Calculated properties

tetragonal Ca2PtFeN [P4/mmm] by r²SCAN → average volume per atom 18.0 A^3/atom